DFT results

With DFT (r2SCAN), we obtain for carbon-site boron (BC) (site 3 of 3) in 6H-carborundum in P6_3mc (1 of 24 replaced) a lattice parameter along the a axis of 3.084 angstrom, a c-axis length of 15.19 angstrom, an average nearest-neighbor distance at the 4-coordinate dopant site of 1.945 angstrom and a change in average atomic volume of 0.940 %.